First-principles data

Formula, Method, Remark, Thermodynamic energy threshold E_thr at 0 K [eV]
"I⁻ formation from gaseous LaCl₂I by electron-induced ion-pair dissociation, leaving LaCl₂⁺", B2GP-PLYP-D3(BJ)//ωB97X-D3(BJ), not checked against measurements, 6.96